{"compound": "Cs2CdI3Br", "space_group": "No. 71", "method": "r2SCAN+rVV10", "mh* along b [m0]": 1.4, "hole mass parallel to the c-axis [m0]": 4.8, "hole mass along the a-axis [m0]": 23}
{"compound": "Cs2ScGaS4", "space_group": "Fddd", "method": "r2SCAN+rVV10", "hole mass along the a-axis [m0]": 1.1, "mh* along b [m0]": 1.9, "hole mass parallel to the c-axis [m0]": 25}
{"compound": "Cd2Si2AsP3", "space_group": "No. 5", "method": "r2SCAN meta-GGA", "hole effective mass at 30° from the normal to the bc plane [m0]": 0.22, "mh* along b [m0]": 0.51, "hole effective mass mh* at 30° from [001] [m0]": 0.78}
{"compound": "silver neptunium bromide AgNpBr4", "space_group": "No. 10", "method": "r2SCAN+rVV10", "mh* along b [m0]": 0.73}
{"compound": "TlGeAsO6", "space_group": "P312", "method": "r2SCAN meta-GGA", "effective hole mass parallel to the ab plane [m0]": 14, "hole mass parallel to the c-axis [m0]": 2.5}
{"compound": "Cs2LiAgSe2", "space_group": "Ibam", "method": "r2SCAN+rVV10", "hole mass parallel to the c-axis [m0]": 0.66, "hole mass along the a-axis [m0]": 1.0, "mh* along b [m0]": 6.0}
{"compound": "quadruple perovskite Cs4Bi2CdCl12", "method": "r2SCAN+rVV10", "effective hole mass parallel to the ab plane [m0]": 1.4, "hole mass parallel to the c-axis [m0]": 1.6}
{"compound": "Cs2(SH)Cl", "space_group": "No. 129", "method": "r2SCAN+rVV10", "effective hole mass parallel to the ab plane [m0]": 6.1, "hole mass parallel to the c-axis [m0]": 8.4}
{"compound": "potassium thallium bromide KTlBr4", "space_group": "No. 52", "method": "r2SCAN+rVV10", "hole mass parallel to the c-axis [m0]": 2.8, "mh* along b [m0]": 2.9, "hole mass along the a-axis [m0]": 6.9}
{"compound": "cesium thallium tin selenide CsTlSnSe2", "space_group": "No. 12", "method": "r2SCAN+rVV10", "hole effective mass mh* at 9° from [001] [m0]": 0.82, "mh* along b [m0]": 1.2, "hole effective mass at 9° from the normal to the bc plane [m0]": 4.0}
{"compound": "PaGeO4Br", "space_group": "No. 12", "method": "r2SCAN meta-GGA", "hole mass parallel to the c-axis [m0]": 0.36}
{"compound": "C8H7N3O3", "space_group": "No. 9", "method": "r2SCAN+rVV10", "hole mass parallel to the c-axis [m0]": 1.6, "mh* along b [m0]": 5.7, "hole effective mass perpendicular to the bc plane [m0]": 44}
{"compound": "sodium uranium tin telluride Na2USnTe4", "space_group": "No. 10", "method": "r2SCAN+rVV10", "hole mass parallel to the c-axis [m0]": 0.23, "mh* along b [m0]": 0.88, "hole effective mass perpendicular to the bc plane [m0]": 1.5}
{"compound": "Cs2Tl2Se3", "space_group": "C2/m", "method": "r2SCAN+rVV10", "hole effective mass at 14° from the normal to the bc plane [m0]": 0.51, "mh* along b [m0]": 0.96, "hole effective mass mh* at 14° from [001] [m0]": 4.4}
{"compound": "cesium protactinium nitride CsPaN2", "space_group": "No. 166", "method": "r2SCAN meta-GGA", "effective hole mass parallel to the ab plane [m0]": 0.69, "hole mass parallel to the c-axis [m0]": 1.6}
{"compound": "SrGaCmO4", "space_group": "I4mm", "method": "r2SCAN meta-GGA", "effective hole mass parallel to the ab plane [m0]": 2.1, "hole mass parallel to the c-axis [m0]": 3.2}
{"compound": "Mo2(PO4)(P2O7)", "space_group": "No. 5", "method": "r2SCAN+U", "mh* along b [m0]": 16}
{"compound": "cesium lithium tungsten oxide CsLiWO4", "space_group": "No. 9", "method": "r2SCAN meta-GGA", "hole effective mass mh* at 9° from [001] [m0]": 5.8, "hole effective mass at 9° from the normal to the bc plane [m0]": 7.2, "mh* along b [m0]": 7.3}
{"compound": "Cu8Fe2O5(PO4)4", "space_group": "C2", "method": "r2SCAN+U", "mh* along b [m0]": 11}
{"compound": "TlAgMnCl4", "space_group": "P21/m", "method": "r2SCAN+U+rVV10", "hole effective mass mh* at 6° from [001] [m0]": 2.4, "mh* along b [m0]": 2.6, "hole effective mass at 6° from the normal to the bc plane [m0]": 5.8}
{"compound": "Ca4AsNSe", "space_group": "No. 107", "method": "r2SCAN meta-GGA", "effective hole mass parallel to the ab plane [m0]": 0.56, "hole mass parallel to the c-axis [m0]": 1.1}
{"compound": "C13H15N3O2", "space_group": "No. 11", "method": "r2SCAN+rVV10", "mh* along b [m0]": 12, "hole effective mass at 5° from the a axis [m0]": 23}
{"compound": "SmP3O9", "space_group": "No. 20", "method": "r2SCAN meta-GGA", "mh* along b [m0]": 1.8, "hole mass along the a-axis [m0]": 3.1}
{"compound": "Na2In2(HPO4)4·H2O", "space_group": "No. 2", "method": "r2SCAN meta-GGA", "hole effective mass mh* at 6° from [001] [m0]": 4.5, "hole effective mass mh* at 27° to the [11−1] axis [m0]": 36}